| crystal | symmetry | functional | result |
|---|---|---|---|
| tetragonal ZrTiNb$_{2}$Si$_{2}$ | P4mm | DFT (PBEsol) | D(E) averaged from about 0.2 eV below to about 0.2 eV above E$_{F}$ 0.498 states/eV per atom; C11 190.2 GPa; C12 198.7 GPa; C13 79.35 GPa; C33 344.9 GPa; C44 80.84 GPa |
| Mg2Ir2Al | Immm | WC | D(E) averaged from about 0.2 eV below to about 0.2 eV above E$_{F}$ 0.406 states/eV per atom |
| Ti4C2SbAs | P-6m2 | MS-PBEl | D(E) averaged from about 0.2 eV below to about 0.2 eV above E$_{F}$ 0.522 states/eV per atom |
| monoclinic LiReCl$_{6}$ | C2/m | rVV10 | D(E) averaged from about 0.2 eV below to about 0.2 eV above E$_{F}$ 0.509 states/eV per atom; spin polarisation in the vicinity of the Fermi level 99.98 %; G$_{H}$ 9.75 GPa; Hill-averaged Young's modulus 24.97 GPa; ν$_{H}$ 0.281 |
| Hf2AuB2 | Cmmm | DFT (PBEsol) | D(E) averaged from about 0.2 eV below to about 0.2 eV above E$_{F}$ 0.397 states/eV per atom; G$_{H}$ 89.30 GPa; Hill-averaged Young's modulus 231.4 GPa; intraband plasma frequency ω$_{p}$ (isotropic average) 5.523 eV; direction-averaged resistivity scaling figure of merit (ρ$_{0λ}$) 10.66 10⁻¹⁶ Ω m²; ν$_{H}$ 0.296 |
| hexagonal Sc$_{4}$InSnC$_{2}$ | P$\bar{6}$m2 | DFT (r2SCAN) | D(E) averaged from about 0.2 eV below to about 0.2 eV above E$_{F}$ 0.308 states/eV per atom |
| rhombohedral rhenium triboride | R$\bar{3}$m | DFT-LDA | D(E) averaged from about 0.2 eV below to about 0.2 eV above E$_{F}$ 0.323 states/eV per atom |
| rhombohedral KRuSe$_{2}$ | R3m | BLYP | D(E) averaged from about 0.2 eV below to about 0.2 eV above E$_{F}$ 1.188 states/eV per atom; mean Fermi speed 1.703 10⁵ m/s |